According to r2SCAN, the (101̄0) facet of SrMg₅ intermetallic (P6₃/mmc, No. 194) has a surface energy of 0.71 J/m². At the r2SCAN+rVV10 level, Ba₂PBr(0001) (R3̄m, No. 166) (remark: may be polar) shows a surface energy of 0.82 J/m². According to r2SCAN, the (103) facet of tungsten silicide WSi (P4/nmm, No. 129) has a surface energy of 2.76 J/m². At the r2SCAN level, the (101̄0) facet of Hf₆NiBi₂ intermetallic (P6̄2m, No. 189) (no spin) shows a surface energy of 1.41 J/m². According to r2SCAN+rVV10, the (110) facet of cesium aluminum selenide CsAlSe₂ (C2/c, No. 15) has a surface energy of 0.42 J/m². At the r2SCAN level, the (101̄1) facet of Y₂Zn₁₆In intermetallic (R3m, No. 160) shows a surface energy of 1.17 J/m². At the r2SCAN level, the (101̄7) facet of Pd₇Ag₆ intermetallic (R3̄m, No. 166) shows a surface energy of 1.23 J/m². At the r2SCAN+rVV10 level, the (102) facet of Y₅Ag₂Bi intermetallic (I4/mcm, No. 140) shows a surface energy of 1.20 J/m².